{"compound": "amorphous In-Ga oxide (In:Ga = 3:1)", "system": "O atom (bonded to 2 In and 1 Ga; 2.48 Å from the defect) at interstitial H (charge -1; as H on metal; nearest metals Ga at 1.7 Å, In at 1.7 Å, Ga at 2.6 Å, In at 2.9 Å and In at 3.4 Å)", "method": "LAK on r2SCAN geometries", "remark": "such values missed their lab check; a learned potential made the glass; usually not the lowest form at this charge; includes a lasting rearrangement of the glass", "quadrupole coupling C_Q of ¹⁷O [MHz]": 5.50}
{"compound": "a-InGaZnO4", "system": "O atom (bonded to 1 In and 3 Zn; 3.55 Å from the defect) at an O vacancy (charge 0; the missing O was bonded to 1 In, 1 Ga and 1 Zn; nearest metals In at 1.6 Å, Ga at 1.7 Å, Zn at 2.2 Å, Zn at 3.0 Å and Ga at 3.6 Å)", "method": "LAK on r2SCAN geometries", "remark": "such values missed their lab check; a learned potential made the glass; the sign means little, as η is near 1", "quadrupole coupling C_Q of ¹⁷O [MHz]": -1.01}
{"compound": "amorphous InZnO_x (In/Zn = 1/3)", "system": "O atom (bonded to 4 Zn; 3.10 Å from the defect) at an O vacancy (charge 0; the missing O was bonded to 2 In and 2 Zn; nearest metals In at 1.4 Å, Zn at 2.1 Å, In at 2.7 Å, Zn at 3.2 Å and Zn at 3.3 Å)", "method": "LAK on r2SCAN geometries", "remark": "such values missed their lab check; a learned potential made the glass; includes a lasting rearrangement of the glass", "quadrupole coupling C_Q of ¹⁷O [MHz]": 3.07}
{"compound": "a-InGaZnO (In:Ga:Zn = 5:1:3)", "system": "O atom (bonded to 3 In at 2.04 to 2.12 Å), pristine, quenched model 2", "method": "r2SCAN with semicore states", "remark": "such values missed their lab check; a learned potential made the glass", "quadrupole coupling C_Q of ¹⁷O [MHz]": 4.79}
{"compound": "amorphous GaZnO_x (Ga/Zn = 1/2)", "system": "O atom (bonded to 4 Zn; 3.99 Å from the defect) at interstitial H (charge +1; as a hydroxyl; nearest metals Zn at 2.5 Å, Zn at 2.5 Å, Zn at 2.5 Å, Zn at 2.9 Å and Ga at 2.9 Å)", "method": "LAK on r2SCAN geometries", "remark": "such values missed their lab check; a learned potential made the glass", "quadrupole coupling C_Q of ¹⁷O [MHz]": 2.50}
{"compound": "a-InGaZnO (In:Ga:Zn = 1:2:1)", "system": "O atom (bonded to 1 In, 1 Ga and 2 Zn at 1.90 to 2.16 Å), pristine, quenched model 1", "method": "LAK on r2SCAN geometries", "remark": "such values missed their lab check; a learned potential made the glass", "quadrupole coupling C_Q of ¹⁷O [MHz]": -1.60}
{"compound": "a-InGaZnO (In:Ga:Zn = 4:1:1)", "system": "O atom (bonded to 3 In and 1 Ga; 3.52 Å from the defect) at interstitial H (charge -1; as H on metal; nearest metals In at 1.9 Å, In at 2.2 Å, In at 2.5 Å, In at 2.6 Å and Zn at 3.2 Å)", "method": "HSE06 on r2SCAN geometries", "remark": "such values missed their lab check; a learned potential made the glass; usually not the lowest form at this charge; includes a lasting rearrangement of the glass", "quadrupole coupling C_Q of ¹⁷O [MHz]": 2.30}
{"compound": "a-InGaZnO (In:Ga:Zn = 1:1:4)", "system": "O atom (bonded to 1 Ga and 3 Zn; 2.90 Å from the defect) at an O vacancy holding one H (charge +1; as H on metal; the missing O was bonded to 1 In and 3 Zn; nearest metals Zn at 1.7 Å, Zn at 1.9 Å, In at 2.2 Å, Zn at 2.5 Å and Ga at 3.6 Å)", "method": "HSE06 on r2SCAN geometries", "remark": "such values missed their lab check; a learned potential made the glass", "quadrupole coupling C_Q of ¹⁷O [MHz]": -3.34}
{"compound": "a-InGaZnO (In:Ga:Zn = 2:1:1)", "system": "O atom (bonded to 1 In, 1 Ga and 1 Zn at 1.88 to 2.06 Å), pristine, quenched model 2", "method": "LAK on r2SCAN geometries", "remark": "such values missed their lab check; a learned potential made the glass", "quadrupole coupling C_Q of ¹⁷O [MHz]": 3.44}
{"compound": "a-InGaZnO (In:Ga:Zn = 1:1:2)", "system": "O atom (bonded to 1 Ga and 3 Zn at 1.90 to 2.03 Å), pristine, quenched model 3", "method": "LAK on r2SCAN geometries", "remark": "such values missed their lab check; a learned potential made the glass", "quadrupole coupling C_Q of ¹⁷O [MHz]": -1.05}
{"compound": "amorphous InZnO_x (In/Zn = 5/1)", "system": "O atom (bonded to 1 In and 3 Zn; 3.56 Å from the defect) at an O vacancy (charge +2; the missing O was bonded to 1 In and 2 Zn; nearest metals In at 2.4 Å, Zn at 2.4 Å, Zn at 2.7 Å, In at 3.6 Å and In at 3.7 Å)", "method": "HSE06 on r2SCAN geometries", "remark": "such values missed their lab check; a learned potential made the glass", "quadrupole coupling C_Q of ¹⁷O [MHz]": -2.75}
{"compound": "a-Ga2O3", "system": "O atom (bonded to 3 Ga; 3.41 Å from the defect) at an O vacancy holding two H (charge +2; as one H on metal and a hydroxyl; the missing O was bonded to 3 Ga; nearest metals Ga at 1.8 Å, Ga at 1.8 Å, Ga at 2.6 Å, Ga at 3.1 Å and Ga at 3.5 Å)", "method": "DFT (r2SCAN)", "remark": "such values missed their lab check; a learned potential made the glass", "quadrupole coupling C_Q of ¹⁷O [MHz]": 5.16, "field-gradient asymmetry η": 0.47}
{"compound": "amorphous GaZnO_x (Ga/Zn = 1/1)", "system": "O atom (bonded to 2 Ga and 1 Zn at 1.84 to 2.06 Å), pristine, quenched model 1", "method": "LAK on r2SCAN geometries", "remark": "such values missed their lab check; a learned potential made the glass", "quadrupole coupling C_Q of ¹⁷O [MHz]": 5.39}
{"compound": "amorphous InZnO_x (In/Zn = 1/1)", "system": "O atom (bonded to 3 In and 1 Zn; 2.63 Å from the defect) at an O vacancy holding one H (charge +1; as H on metal; the missing O was bonded to 4 In; nearest metals In at 2.1 Å, In at 2.2 Å, In at 2.2 Å, In at 2.4 Å and Zn at 3.5 Å)", "method": "LAK on r2SCAN geometries", "remark": "such values missed their lab check; a learned potential made the glass; the sign means little, as η is near 1", "quadrupole coupling C_Q of ¹⁷O [MHz]": 2.49}
{"compound": "a-InGaZnO (In:Ga:Zn = 3:1:2)", "system": "O atom (bonded to 3 In and 1 Zn; 3.07 Å from the defect) at an O vacancy holding two H (charge +2; as one H on metal and a hydroxyl; the missing O was bonded to 2 In, 1 Ga and 1 Zn; nearest metals In at 2.0 Å, In at 2.2 Å, Ga at 2.2 Å, Zn at 2.9 Å and Ga at 3.4 Å)", "method": "HSE06 on r2SCAN geometries", "remark": "such values missed their lab check; a learned potential made the glass", "quadrupole coupling C_Q of ¹⁷O [MHz]": 3.24}
{"compound": "amorphous InGaO_x (In/Ga = 1/1)", "system": "O atom (bonded to 2 In and 2 Ga; 3.50 Å from the defect) at interstitial H (charge -1; as a hydroxyl; nearest metals Ga at 2.5 Å, Ga at 2.5 Å, Ga at 2.5 Å, In at 2.5 Å and Ga at 3.1 Å)", "method": "LAK on r2SCAN geometries", "remark": "such values missed their lab check; a learned potential made the glass; metals trap two of the electrons, and in HSE06 such forms are almost never as stable as charge +1; includes a lasting rearrangement of the glass", "quadrupole coupling C_Q of ¹⁷O [MHz]": 2.80}
{"compound": "a-InGaZnO (In:Ga:Zn = 2:2:1)", "system": "O atom (bonded to 1 In, 1 Ga and 2 Zn; to 1 Ga and 2 Zn without the defect; 3.34 Å from the defect) at interstitial H (charge -1; as a hydroxyl; nearest metals Zn at 2.2 Å, In at 2.5 Å, In at 2.6 Å, Ga at 2.7 Å and Zn at 2.7 Å)", "method": "DFT (r2SCAN)", "remark": "such values missed their lab check; a learned potential made the glass; metals trap two of the electrons, and in HSE06 such forms are almost never as stable as charge +1; includes a lasting rearrangement of the glass", "quadrupole coupling C_Q of ¹⁷O [MHz]": 3.56, "field-gradient asymmetry η": 0.80}
{"compound": "a-InGaZnO (In:Ga:Zn = 3:1:1)", "system": "O atom (bonded to 2 In and 1 Ga; 2.37 Å from the defect) at interstitial H (charge -1; as H on metal; nearest metals In at 1.8 Å, Ga at 1.8 Å, In at 3.1 Å, Ga at 3.1 Å and In at 3.4 Å)", "method": "HSE06 on r2SCAN geometries", "remark": "such values missed their lab check; a learned potential made the glass; usually not the lowest form at this charge", "quadrupole coupling C_Q of ¹⁷O [MHz]": 5.88}
{"compound": "a-InGaZnO (In:Ga:Zn = 10:1:1)", "system": "O atom (bonded to 3 In and 1 Ga; to 2 In, 1 Ga and 1 Zn without the defect; 3.64 Å from the defect) at an O vacancy (charge 0; the missing O was bonded to 2 In and 1 Ga; nearest metals In at 1.7 Å, In at 1.8 Å, Ga at 2.2 Å, In at 3.6 Å and Zn at 3.8 Å)", "method": "HSE06 on r2SCAN geometries", "remark": "such values missed their lab check; a learned potential made the glass; it may ionize in a larger cell", "quadrupole coupling C_Q of ¹⁷O [MHz]": 1.89}
{"compound": "amorphous In-Zn oxide (In:Zn = 1:2)", "system": "O atom (bonded to 2 In and 2 Zn; to 2 In and 1 Zn without the defect; 3.69 Å from the defect) at an O vacancy (charge 0; the missing O was bonded to 4 In; nearest metals In at 1.7 Å, In at 1.8 Å, In at 2.5 Å, Zn at 2.9 Å and In at 2.9 Å)", "method": "HSE06 on r2SCAN geometries", "remark": "such values missed their lab check; a learned potential made the glass; includes a lasting rearrangement of the glass", "quadrupole coupling C_Q of ¹⁷O [MHz]": 4.49}
{"compound": "amorphous InGaO_x (In/Ga = 1/5)", "system": "O atom (bonded to 3 Ga; 2.65 Å from the defect) at an O vacancy holding two H (charge +2; as one H on metal and a hydroxyl; the missing O was bonded to 1 In and 3 Ga; nearest metals Ga at 1.9 Å, Ga at 2.2 Å, Ga at 2.3 Å, In at 2.5 Å and Ga at 3.6 Å)", "method": "DFT (r2SCAN)", "remark": "such values missed their lab check; a learned potential made the glass", "quadrupole coupling C_Q of ¹⁷O [MHz]": 5.59, "field-gradient asymmetry η": 0.54}